{"compound": "SnSiS4", "space_group": "I-4", "method": "r2SCAN meta-GGA", "computed energy gap [eV]": 2.71}
{"compound": "Ta7Ir", "space_group": "Pm-3", "method": "DFT (PBEsol)", "polycrystalline Poisson's ratio ν (Hill average)": 0.322, "polycrystalline P-wave velocity [km/s]": 4.532, "S-wave velocity of the polycrystalline material [km/s]": 2.324, "Debye temperature (elastic) [K]": 299.5}